Computed values

Fe8Ge2B3 in Pmmn by r²SCAN -> nearest neighbours (B–B) 1.78 Å, nearest neighbours (Fe–B) 2.09 Å, nearest neighbours (Fe–Ge) 2.45 Å
La-Mg compound LaMg7 in P-6m2 by r²SCAN -> mean Bader basin volume (La) 36.3 Å³, mean Bader basin volume (Mg) 24.0 Å³